amorphous In-Ga-Zn oxide (In:Ga:Zn = 5:1:3), O atom (bonded to 1 In, 1 Ga and 2 Zn at 1.93 to 2.23 Å), defect-free, quenched sample 5 by r2SCAN with semicore states (remark: such values missed their lab check; a learned potential made the glass) -> quadrupole coupling C_Q of ¹⁷O -3.08 MHz
β-Si3N4(0001) surface with 6.0 NH2/nm² and 6.0 NH/nm², reaction N-H* + N-Mg(C5H5)* → (N)2Mg* + CpH (later ligand exchange; following N-H* + MgCp2 → N-Mg(C5H5)* + CpH; the grafted Mg is bonded to one N and two NH2 of the surface), 1.50 nm² cell by HSE06-D3(BJ)//r2SCAN+rVV10 (remark: not checked against measurements) -> reaction energy (to the separated products) 1.94 eV, reaction energy (to the adsorbed products, before desorption) 1.31 eV, desorption energy of the gaseous product 0.63 eV
quartz (O2Si) in P3221, #154, point defect Cd_Si, charge +2, spin 2, about C2 symmetry, nucleus: O with 2 Si at 1.59 to 1.63 Å, 2.49 Å from the atom with the most spin, mean of 2 alike by r2SCAN on HSE06 geometries (remark: a lower, rearranged state exists; the ground state is unsure) -> quadrupole coupling eQVzz/h of ¹⁷O -4.06 MHz, net spin on the atom (in its Voronoi cell) 0.088 electrons
fluorinated (111)-oriented slab of bixbyite In2O3 with 3.4 × 10¹⁴ fluorine atoms per cm², ligand transfer F* + AlCl(CH3)2 → CH3* + AlFCl(CH3), which hands CH3 to a top In atom (originally bonded to 3 O and 3 F; already with 2 CH3 in place of as many F; already 2.7 Å from its original site), 1.78 nm² cell by r2SCAN+rVV10 (remark: not checked against measurements; the reagent may bind far more strongly at the surface's O) -> adsorption energy before reaction (negative if bound) -2.53 eV
O vacancy with 2 added H atoms near the amorphous Al2O3/amorphous InGa3Zn2O8 interface, 0.7 Å into the amorphous Al2O3 from interface 1 by HSE06 (remark: one site in one model; includes a wider rearrangement of the stack; an unsure charge correction; a lower structure may be missing; the passivant doesn't stay bonded at the defect; a nearby site is lower; a lower state of another sort isn't counted; not checked against measurements) -> passivation reaction energy (negative if exothermic) exchanging atoms with H2 molecules (Fermi level at mid-gap of amorphous InGa3Zn2O8) -3.27 eV
aqueous cleavage of the Si-Si bond of Si(OH)3-SiH2CH3 (a cluster model of carbon-doped silicon) by F⁻, 3 further explicit waters, etchant at 1 mol/L, associative path by DLPNO-CCSD(T)/CBS//B3LYP-D4 plus ωB97M-V/SMD solvation (remark: this method missed its lab check; in ωB97M-V/SMD it lies below a neighboring minimum, so is no barrier from that side) -> Gibbs energy of the third transition state relative to the separated reactants (H transfer, 25 °C) 51.1 kJ/mol
4-layer stack of BN in Ab Ca Ac Cb stacking, sites lettered from the bottom, anions in capitals by rev-vdW-DF2 (remark: not checked against measurements; this method probably binds layers somewhat too strongly) -> interlayer binding energy (per interface) 21.11 meV/Å²
CH3CH2OH* → CH3CHOH* + H* on Ir(111) precovered with 2.9 CH2CHCH2/nm², 1.03 nm² cell by harmonic transition-state theory on r2SCAN+rVV10//rev-vdW-DF2 (remark: the same calculation in rev-vdW-DF2 missed its lab check on clean surfaces' barriers; any barrier to entering the layer is left out) -> log10 of the reaction probability per collision from the gas (300 °C, if the layer doesn't block it) -4.7
O vacancy near the interface between amorphous SiO2 and monolayer MoS2, SiO2 on top, 8.0 Å into the amorphous SiO2 from interface 1, total charge 0, reaction: Si-Si + a free H atom → Si• + H-Si, or a bridge of H by r2SCAN+rVV10 + transition-state theory with a kT/h prefactor (remark: one path at one site in one model; may include a change elsewhere in the stack; not checked against measurements) -> log10 of the zero-point-corrected reverse rate per second (at 125 °C) -5.4, log10 of the zero-point-corrected reverse rate per second (at 400 °C) 2.3
amorphous InGaZnO_x (In/Ga/Zn molar ratio 4/1/1), O atom (bonded to 4 In; to 3 In without the defect; 3.28 Å from the defect) at an O vacancy (charge 0; the missing O was bonded to 4 In; nearest metals In at 1.8 Å, In at 2.1 Å, In at 2.2 Å, In at 2.8 Å and In at 3.5 Å) by r2SCAN (remark: not checked against measurements; a learned potential made the glass; includes a lasting rearrangement of the glass; with the core hole its sign may differ) -> initial-state O 1s binding-energy shift (relative to its element's mean in the defect-free film) -0.10 eV, initial-state O 1s binding-energy shift (relative to the same atom without the defect) 0.02 eV
cubic AsIn in F-43m, #216, under a constant hydrostatic pressure of 8 GPa, in tension along [111], other stresses relaxed, stress and strain counted from the hydrostatic state by r2SCAN -> strain enthalpy (at 1% tensile strain) 0.8 meV/atom, strain enthalpy (at 2.5% tensile strain) 5.2 meV/atom, strain enthalpy (at 5% tensile strain) 20.9 meV/atom, strain enthalpy (at 7.5% tensile strain) 47.0 meV/atom, strain enthalpy (at 10% tensile strain) 83.2 meV/atom, strain enthalpy (at 12.5% tensile strain) 128.9 meV/atom
second TS in the oxidation of the Si-Ge linkage of the Si(OH)3-Ge(GeH3)3 SiGe cluster by H2O2 in aqueous solution, 3 further explicit waters, etchant at 1 mol/L, multistep oxidation; at this point: Ge-O forms, Si-Ge breaks, O-O breaks and H transfer by B3LYP-D4/C-PCM -> Si-Ge distance (bond to the leaving group) 2.540 Å, magnitude of the imaginary frequency 159 cm-1
non-crystalline Ta2O5 carrying 4.7 OH per nm² of surface, C atom (bonded to 2 H, O and C) of intact adsorbed EtOH, coverage 0.79 per nm² by PBEsol ΔSCF on r2SCAN+rVV10 geometries (remark: not checked against measurements; one small patch, and a learned potential made the glass; the surface is metastable, as it has a lower form) -> core-level C 1s binding-energy shift (relative to C bonded to 2 H, O and C in gaseous EtOH) -1.06 eV
HfO4Zr in Pc, #7, Sc_Hf–V_O center, on the O site with 2 Hf + 1 Zr neighbours at a mean 2.11 Å, net spin 1 μB at charge +2 and 0 μB at charge +1 by DD-r2SCAN (remark: the host itself traps this carrier about as well) -> transition level above valence band (+2/+1) 0.83 eV, transition level below conduction band (+2/+1) 5.50 eV
cubic NW in Pm-3m, #221, point defect B_i, under 1 bar each of B2H6 and H2, if no compound forms by r2SCAN+rVV10 on rescaled r2SCAN geometries (remark: not checked against measurements; beyond the dilute limit, so only a formal value) -> log10 of the solubility in B atoms per host atom (100 °C) 9.9, log10 of the solubility in B atoms per host atom (400 °C) 7.3, log10 of the solubility in B atoms per host atom (800 °C) 6.2
bare α-Al2O3(0001), Co atom (in C11H10Co2O5; bonded to 5 C and Co, and to Al of the surface) of the adsorbed product of the step CCTBA → CO* + C11H10Co2O5* (CCTBA dissociates at its Co-C bond), coverage 0.73 per nm² by r2SCAN ΔSCF on r2SCAN+rVV10 geometries (remark: its lab check passed, but had no case like this; its calibration, in a metal, may not carry over; the product may have lower forms; less sure for a transition metal in a compound) -> core-level Co 2p3/2 binding energy (from the vacuum level of the adsorbate-free surface, calibrated to one measured line) 785.86 eV
zinc blende GaP, Si_Ga–Si_Ga center, in its lowest form at each charge by HSE06 (remark: not checked against measurements) -> transition level above valence band (+1/0) 2.01 eV, pressure coefficient of the transition level's height above the valence band (+1/0) 2 meV/GPa, pressure coefficient of the transition level's depth below the conduction band (+1/0) -22 meV/GPa
reaction Mo(CH2CHCH2)Cp(CO)2* + O* → Mo(CH2CCH2)Cp(CO)2* + OH* on Mo(321) precovered with 10.8 O per nm², 1.67 nm² cell by RPBE//rev-vdW-DF2 (remark: the barrier may be far too high, as the path may not begin at the reactant's lowest pose; the clean surface was searched harder than the layer; it binds differently on the clean surface; the clean surface's cell may differ in width; the clean surface's value is doubtful) -> energy of the transition state less that on the clean surface, both relative to the gas 6.77 eV
monoclinic O2Zr in P21/c, #14, La_Zr–V_O center, charge 0, spin 1/2, on the O site with 3 Zr at a mean 2.09 Å, about C1 symmetry, nucleus: Zr with 6 O at 2.07 to 2.17 Å, 3.6 Å from the atom with the most spin by PBEsol on HSE06 geometries (remark: hardly checked against measurements for such a metal; much of the isotropic part may be the PAW potential's error; the isotropic part is numerically unsure by about 3 MHz; the orbital term is left out, and may be large; the isotropic part lacks core polarization) -> isotropic ⁹¹Zr hyperfine coupling a -84.8 MHz
gaseous Ni(tmeda)(OOH)Cl, tmeda: tetramethylethylenediamine by ωB97M-V//ωB97X-D3(BJ) -> energy of the singlet relative to the triplet 41.6 kJ/mol
anatase O2Ti, vanadium dopant on a titanium site, charge +2, spin 1/2, about C1 symmetry, nucleus: O with 1 V at 1.91 Å and 2 Ti at 1.99 to 2.01 Å, 2.64 Å from the atom with the most spin by HSE06 (remark: a lower, rearranged state exists) -> net p spin on the atom (in its PAW sphere) 0.034 electrons
AlH3(N(CH3)3) adsorbed on Al/Ni-terminated NiAl(110) precovered with 3.0 (EtCp) per nm², 1.64 nm² cell by rev-vdW-DF2 (remark: this method missed its lab check on clean surfaces) -> adsorption energy (negative if bound) -1.13 eV
uncovered (10-10) surface of hexagonal wurtzite-type ZnO, ordered monolayer of the carboxylic acid C8H8O2 (R-COOH → RCOO* + H*, R = benzyl, H* on a surface anion), 2.39 molecules per nm², 2 per cell by r2SCAN+rVV10 on rev-vdW-DF2 geometries (remark: this kind of calculation missed its lab check; such changes were mostly too negative) -> change in work function on coating (the step in the vacuum level, with no band bending) -1.12 eV
H interstitial near the interfaces of a HfO2/SiO2/Si(110) gate stack, 0.6 Å into the Si from interface 1, the upper (110) face of Si against SiO2, bonded to 1 Si at charge +1, bonded to 1 Si at charge -1 by HSE06 (remark: one site in one model; a metastable level; its depth differs with its charge; this method missed its lab check) -> transition level above valence band of Si (0/-1) 0.56 eV, transition level below conduction band of Si (0/-1) 0.56 eV, transition level above valence band of amorphous SiO2 (0/-1) 4.10 eV, transition level below conduction band of amorphous SiO2 (0/-1) 3.37 eV, transition level above valence band of amorphous HfO2 (0/-1) 3.42 eV, transition level below conduction band of amorphous HfO2 (0/-1) 2.14 eV